According to r2SCAN+rVV10, the short-circuited TiN(111)/Pca2_1-ZrO2(001)/TiN(111) heterostructure with each electrode terminated by its Ti plane (8 cation planes thick, rock-salt TiN strained to fit the film, abrupt single-domain model, polarization counted from cubic fluorite, with 1/2 O added for each outermost cation at its top interface, polarized away from the top interface, planes counted from the interface that the polarization points away from) (remark: not checked against measurements) has a DOS at the Fermi level in cation layer 7 of 0.15 per eV per cation and a DOS at the Fermi level in cation layer 8 of 0.36 per eV per cation.

According to r2SCAN+rVV10, a short-circuited Ru(0001)/wurtzite AlN(0001)/Ru(0001) capacitor (8 cation planes thick, hcp Ru strained to fit the film, abrupt single-domain model, with 2/3 N added for each outermost cation at its top interface, polarized toward the top interface, planes counted from the interface that the polarization points away from) (remark: not checked against measurements) has a DOS at the Fermi level in cation layer 7 of 0.0014 per eV per cation and a DOS at the Fermi level in cation layer 8 of 0.012 per eV per cation.

According to r2SCAN+rVV10, a short-circuited Zr(0001)/wurtzite Ga0.67Sc0.33N(0001)/Zr(0001) capacitor (8 cation monolayers, minority cation along zigzag chains, hcp Zr adapted to the film's in-plane lattice, single domain, plane 1 at the interface opposite the head of P) (remark: not checked against measurements; an interface reacted) has a DOS at the Fermi level in cation layer 7 of 0.096 per eV per cation and a DOS at the Fermi level in cation layer 8 of 0.33 per eV per cation.

At the r2SCAN+rVV10 level, the short-circuited IrO2(100)/Pca2_1-Hf0.5Zr0.5O2(001)/IrO2(100) heterostructure with each electrode terminated by its O plane (8 cation planes thick, ordered alloy, rutile IrO2 strained to fit the film, abrupt single-domain model, polarization counted from cubic fluorite, with 1 O added for each outermost cation at its top interface, polarized toward the top interface, planes counted from the interface that the polarization points away from) (remark: not checked against measurements) shows a DOS at the Fermi level in cation layer 7 of 0.0056 per eV per cation and a DOS at the Fermi level in cation layer 8 of 0.046 per eV per cation.

At the r2SCAN+rVV10 level, (0001)-oriented wurtzite Al0.67Sc0.33N between shorted (110)-oriented molybdenum electrodes (8 cation planes thick, ordered alloy with zigzag chains of the rarer cation, bcc Mo strained to fit the film, abrupt single-domain model, with Al in place of all the outermost cations at its top interface, polarized toward the top interface, planes counted from the interface that the polarization points away from) (remark: not checked against measurements) shows a DOS at the Fermi level in cation layer 7 of 0.012 per eV per cation and a DOS at the Fermi level in cation layer 8 of 0.026 per eV per cation.

According to r2SCAN+rVV10, a shorted capacitor of tetragonal (P4mm) PbTiO3 (001) between Rh(001) electrodes (16 cation planes thick, ending in TiO2 below and PbO above, fcc Rh strained to fit the film, abrupt single-domain model, polarized away from the top interface, planes counted from the interface that the polarization points away from) (remark: not checked against measurements) has a DOS at the Fermi level in cation layer 7 of 8.8e-05 per eV per cation, a DOS at the Fermi level in cation layer 8 of 4.1e-05 per eV per cation, a DOS at the Fermi level in cation layer 9 of 8.4e-05 per eV per cation, a DOS at the Fermi level in cation layer 10 of 0.0014 per eV per cation, a DOS at the Fermi level in cation layer 11 of 0.00079 per eV per cation and a DOS at the Fermi level in cation layer 12 of 0.085 per eV per cation.

According to r2SCAN+rVV10, (0001)-oriented wurtzite AlN between shorted (111)-oriented platinum electrodes (8 cation planes thick, fcc Pt strained to fit the film, single domain, with 1/3 O added for each outermost cation at its top interface, polarized toward the top interface, planes counted from the interface that the polarization points away from) (remark: not checked against measurements; an electrode reconstructed; an interface reacted) has a DOS at the Fermi level in cation layer 7 of 0.00095 per eV per cation and a DOS at the Fermi level in cation layer 8 of 0.0094 per eV per cation.

At the r2SCAN+rVV10 level, a shorted capacitor of wurtzite Al0.86Sc0.14N (0001) between Ti(0001) electrodes (8 cation planes thick, ordered alloy with zigzag chains of the rarer cation, hcp Ti strained to fit the film, single domain, planes counted from the interface that the polarization points away from) (remark: not checked against measurements; an interface reacted) shows a DOS at the Fermi level in cation layer 7 of 0.0056 per eV per cation and a DOS at the Fermi level in cation layer 8 of 0.039 per eV per cation.